Simulation summary

- clean (0001) surface of ruthenium, reaction Ru(chd)(CO)3 → Ru(chd)(CO)2* + CO* (Ru(chd)(CO)3 = tricarbonyl(1,3-cyclohexadiene)ruthenium) at a full inhibitor layer of (dimethylamino)trimethylsilane (bound by SiMe3(NMe2) → SiC5H14N* + ½ H2; 1.9 per nm²), less one molecule per cell,, A = 1.57 nm² per cell: rev-vdW-DF2//r2SCAN+rVV10 (remark: not checked against measurements; the inhibitors move aside, over an unknown barrier) transition-state energy (relative to the separated reactants) -3.27 eV, activation barrier (from the adsorbed state) 0.08 eV, shift of the transition-state energy by the inhibitor (inhibited less uninhibited surface, each at its best site) 0.17 eV, reaction energy (from the separated reactants to the adsorbed products) -3.90 eV
- gaseous MoOF4: ωB97X-D3(BJ) dipole moment 0.24 D
- α-cristobalite SiO2(101) with 4.9 single silanols per nm², band of the Si-O stretch of O bonded to Hf and Si (mixed with the Hf-O stretch of O bonded to Hf and Si; one mode per cell) at the reacting site before the step O-HfCl3* + H2S → O-HfCl2(SH)* + HCl (earlier: HfCl4 binds at O-H and loses Cl as HCl), 1.6 nm² cell: rev-vdW-DF2 mean length of the stretching bonds 1.631 Å
- the reaction W(CH3)* → W(CH2)* + H* on Si-terminated tetragonal WSi2(112): RPBE//rev-vdW-DF2 (remark: this method puts whole depositions too far uphill) reaction energy (each species adsorbed separately) 0.12 eV
- gaseous La(OH), name: hydroxolanthanum: PBE0-D3(BJ)//ωB97X-D3(BJ) electronic energy of the triplet relative to the singlet 0.12 eV
- iron (space group Im3̄m), decohesion at a (110) layer of antimony atoms substituting for iron, antimony sheet concentration 4.55/nm², equivalent to 1 in every 4 primitive planar cells, neutral supercell, split at an interlayer distance of 1.97 Å: RPBE on rescaled PBEsol geometries (remark: not checked against measurements) change in the rigid work of separation per Sb atom (from the pure crystal's) -1.62 eV, peak traction (in rigid separation, estimated at PBEsol's peak opening) 24.3 GPa, relative change in the peak traction (from the pure crystal's, estimated at PBEsol's peak opening) -19.6 %
- CHCCCCH/Mo(110) adsorption system: optB88-vdW//rev-vdW-DF2 (remark: the same calculation in rev-vdW-DF2 missed its lab check) formation energy (against CH4(g) and H2(g)) 4.70 eV
- corundum (aluminum oxide), hydrogen–lanthanum complex (Hᵢ–La_Al), charge -1, C1 symmetry, atom: the defect's H, with 2 Al, 3 O and 1 La as neighbours: r²SCAN on-site force constant (stiffest axis, with all other atoms held) 14.0 eV/Å², on-site force constant (middle axis, with all other atoms held) 7.56 eV/Å², on-site force constant (softest axis, with all other atoms held) 5.13 eV/Å², harmonic zero-point energy with H less that with D 81 meV
- H_i near the interface of Si₀.₇₅Ge₀.₂₅ pseudomorphically grown on Si(001), d = 8.3 Å from interface 1 into Si₀.₇₅Ge₀.₂₅, q = +1: 2 Si neighbours, q = -1: 1 Si neighbours: HSE (remark: one site in one model; shallow levels aren't counted) stable charge with the Fermi level at the VBM of Si0.75Ge0.25 1 e, stable charge with the Fermi level at the CBM of Si0.75Ge0.25 -1 e
- gas-phase dissociation GeMe2I → GeMeI + CH3: B2GP-PLYP-D3(BJ)//ωB97X-D3(BJ) (remark: not checked against measurements) bond dissociation energy at 0 K 1.73 eV
- OH/H-terminated Si(100)-(2×1), one OH and one H per dimer with the OH all on one side of the row, with 2.5 OH per nm² replaced by Cl, surface area of 1.18 nm² per cell: r2SCAN+rVV10 (remark: this method missed its lab check on level shifts) highest occupied level of the slab's upper half (relative to vacuum) -5.67 eV, lowest unoccupied level of the slab's upper half (relative to vacuum) -4.30 eV
- Ca₄In₂N (space group I4₁/amd), r2SCAN-relaxed structure: r2SCAN + SOC + Boltzmann transport with a constant mean free path (remark: not checked against measurements) transverse orbital magnetoresistance Δρ/ρ (averaged over three axes, with field times mean free path at 100 T nm) 1.7 %, transverse orbital magnetoresistance Δρ/ρ (averaged over three axes, with field times mean free path at 1000 T nm) 44 %, longitudinal orbital magnetoresistance Δρ/ρ (averaged over three axes, with field times mean free path at 100 T nm) 0.089 %, longitudinal orbital magnetoresistance Δρ/ρ (averaged over three axes, with field times mean free path at 1000 T nm) 0.95 %